1. Cs2GeBr3Cl2I [Cm]: r2SCAN electron effective mass m* 0.43 m0
2. Ga6Te2Se3S [Cm], two-dimensional (2D) nanosheet, thickness 1 layer: HSE06+D3(BJ) (remark: doubtful) electron affinity (EA) 3.39 eV